Simulation summary

hybrid DFT (HSE06) gives Al on B's site next to Al on B's site in h-BN [P63/mmc] (at the measured lattice, charge +1, spin 1/2, about C2 symmetry, nucleus: B with 3 N at 1.42 to 1.47 Å, 2.88 Å from the atom with the most spin, mean of 2 alike) (remark: in a test radical the isotropic part was over 25% off the all-electron value) a boron-11 hyperfine tensor eigenvalue closest to zero of -2.90 MHz, a boron-11 HFC principal value (second largest in magnitude) of -4.60 MHz, a ¹¹B principal hyperfine component A_zz (largest in magnitude) of -5.10 MHz and a core spin-polarisation contribution to the ¹¹B Fermi contact term of -0.09 MHz.